| compound | system | functional | remark | result |
|---|---|---|---|---|
| the reaction CCCH2CH2C(O)O* → CCCH2CH2CO* + O* on Ir(100) | - | RPBE//rev-vdW-DF2 | not checked against measurements | Δ_rE for separately adsorbed species 0.02 eV |
| Si(110), with one H on each top Si atom | etch step (*Si)Si(OH)3 + H2O2(g) → *Si(OH) + Si(OH)4(g) (H2O2 breaking the last Si-Si back bond; once the site has reacted with 2 H2O), 1.25 nm² cell | HSE06-D3(BJ)//r²SCAN+rVV10 with a ωB97M-V cluster correction | not checked against measurements; may include the relief of strain in an etched pit | ΣE(isolated products) − ΣE(isolated reactants) -6.63 eV; final-state energy relative to the separated reactants (products still adsorbed) -7.28 eV; desorption energy E_des of the volatile product 0.65 eV |
| surface dissociation step SiClI* + * → SiI* + Cl* on Si/Ti-terminated Ti5Si3(0001) | - | r²SCAN+rVV10//rev-vdW-DF2 | not checked against measurements; run without spin, with rev-vdW-DF2's change with spin added; the program warned about an electronic state | Δ_rE for separately adsorbed species -1.00 eV |
| Cl-Ge(111) surface with each top Ge atom singly terminated | etch step (*Ge)3GeCl + F(g) → (*Ge)2GeClF + *Ge• (F• breaking the Ge-Ge back bond), 1.25 nm² cell | r²SCAN+rVV10 | not checked against measurements | ΔE_rxn from isolated reactants to product -2.33 eV |
| MoOF4* dissociation to MoOF3* + F* on O/Mo(110) with 10.7 O atoms/nm² | 1.12 nm² cell | RPBE//rev-vdW-DF2 | this method puts whole depositions too far uphill; the layer rearranges into a higher form than its reference, and a lower one may exist; an adsorbed state may be short-lived; the layer has a lower arrangement that the search missed | Δ_rE for separately adsorbed species -0.71 eV |
| SiOCN glass (H atomic fraction 11%, model stoichiometry Si40O40N18C10H14) | reaction Si-N + H2S → Si-SH + H-N of one molecule with one Si-N bond, at one 1.75 Å bond picked for a low product, with the attacked Si bonded to 2 O and 2 N, and the leaving N to 3 Si at angles of 125° and 126° to the bond | PBE0-D3(BJ) on r²SCAN+rVV10 geometries | the same calculation in r2SCAN+rVV10 missed its lab check on reaction energies; the glass is a bond-switching model | reaction energy relative to the gas-phase molecule and the pristine glass (negative = exothermic) -0.81 eV |
| otherwise hydrogen-covered InN(0001) surface | reaction OH* + H* → O* + H2(g) (elimination from an adsorbed fragment; the group's H leaves with the other site's H) at two neighbouring top atoms (In-OH and In-H), H on three top atoms in four, 1.30 nm² cell | ωB97M-V//r²SCAN+rVV10 | not checked against measurements; the surface rearranged as it relaxed | reaction energy ΔE_r to the isolated products 1.32 eV; ΔE_r to the adsorbed product state, prior to desorption 1.17 eV; desorption energy E_des (gaseous product) 0.16 eV |
| reaction of adsorbed NH2 with adsorbed O to form adsorbed NH and adsorbed OH on the Al-terminated (100) facet of NiAl | - | optB88-vdW//rev-vdW-DF2 | not checked against measurements | Δ_rE for separately adsorbed species 0.77 eV |
| HCHO(a) → CH2(a) + O(a) on Rh(111) precovered with 1.3 hexafluoroacetylacetonato ligands/nm² | 1.57 nm² cell, hfac: hexafluoroacetylacetonate | r²SCAN+rVV10//rev-vdW-DF2 | not checked against measurements; the slab's lower magnetic state isn't used | Δ_rE for separately adsorbed species -0.30 eV |
| dissociation of adsorbed Si3H8 into SiH3SiH2SiH2* and H* on Si-terminated Mo3Si(110) bearing 3.0 CO per nm² | 1.35 nm² cell | optB88-vdW//rev-vdW-DF2 | not checked against measurements; it may split as it lands | Δ_rE for separately adsorbed species 0.12 eV |
| bare bixbyite In2O3(111) | ligand transfer O* + NbF5 → O-NbF4* + F*, which hands F to a top In atom (originally bonded to 5 O), 1.78 nm² cell | HSE06-D3(BJ)//r²SCAN+rVV10 | not checked against measurements; a halogen has also taken the site of a surface O; includes a rearrangement of the surface | reaction energy referenced to the separated reactants -2.13 eV |
| the reaction SiH3Cl* → SiH3* + Cl* on Si-terminated TaSi2(10-12) precovered with 11.8 Si per nm² | 1.53 nm² cell | r²SCAN+rVV10//rev-vdW-DF2 | not checked against measurements | Δ_rE for separately adsorbed species -1.31 eV |